Calculated properties

Task: estimate the DFT-r2SCAN result for RbZn13 [Fm-3c].
Answer: EFG V$_{zz}$ (Rb) 0.00 ×10²¹ V/m²

Q: What does DFT-r2SCAN give for orthorhombic Er$_2$Ni$_2$Ga [Immm, no. 71]?
A: The EFG V$_{zz}$ (Ni) is 5.65 ×10²¹ V/m², the quadrupole asymmetry parameter for nickel is 0.09, the magnitude of the Ni quadrupole coupling constant is 22.2 MHz, the max. NQR freq. (Ni) is 11.1 MHz, the EFG V$_{zz}$ (Ga) is 5.60 ×10²¹ V/m² and the quadrupole asymmetry parameter for gallium is 0.75.

Q: What does r2SCAN+rVV10 give for monoclinic LiTlY$_2$Cl$_8$ [P2/m, no. 10]?
A: The EFG V$_{zz}$ (Y) is -6.88 ×10²¹ V/m² and the quadrupole asymmetry parameter for yttrium is 0.93.

Task: estimate the r2SCAN+U+rVV10 result for orthorhombic CrV$_{16}$O$_{41}$ [Pmm2, no. 25].
Answer: EFG V$_{zz}$ (Cr) -6.95 ×10²¹ V/m², quadrupole asymmetry parameter for chromium 0.73, magnitude of the Cr quadrupole coupling constant 25.2 MHz and max. NQR freq. (Cr) 13.7 MHz

Task: estimate the DFT-r2SCAN result for orthorhombic HfFe$_6$Ge$_6$ [Immm, no. 71].
Answer: EFG V$_{zz}$ (Hf) -8.70 ×10²¹ V/m², quadrupole asymmetry parameter for hafnium 0.16, magnitude of the Hf quadrupole coupling constant 709 MHz and max. NQR freq. (Hf) 152 MHz

Q: What does DFT-r2SCAN give for Mg10Zn3Ga3 [P-62m]?
A: The EFG V$_{zz}$ (Zn) is 2.34 ×10²¹ V/m², the quadrupole asymmetry parameter for zinc is 0.14, the magnitude of the Zn quadrupole coupling constant is 6.90 MHz, the max. NQR freq. (Zn) is 2.06 MHz, the EFG V$_{zz}$ (Ga) is 5.93 ×10²¹ V/m² and the quadrupole asymmetry parameter for gallium is 0.58.

Task: estimate the r2SCAN+rVV10 result for triclinic C$_{12}$H$_{14}$N$_2$OS [P-1, no. 2].
Answer: EFG V$_{zz}$ (O) -14.7 ×10²¹ V/m², quadrupole asymmetry parameter for oxygen 0.24, magnitude of the O quadrupole coupling constant 9.08 MHz, max. NQR freq. (O) 2.69 MHz, EFG V$_{zz}$ (S) -21.9 ×10²¹ V/m² and quadrupole asymmetry parameter for sulfur 0.83

Q: What does r2SCAN+U give for monoclinic SrNi$_2$(AsO$_4$)$_2$·2H$_2$O [C2/m, no. 12]?
A: The EFG V$_{zz}$ (Sr) is -5.40 ×10²¹ V/m², the quadrupole asymmetry parameter for strontium is 0.09, the magnitude of the Sr quadrupole coupling constant is 39.9 MHz, the max. NQR freq. (Sr) is 6.64 MHz, the EFG V$_{zz}$ (Ni) is 2.36 ×10²¹ V/m² and the quadrupole asymmetry parameter for nickel is 0.68.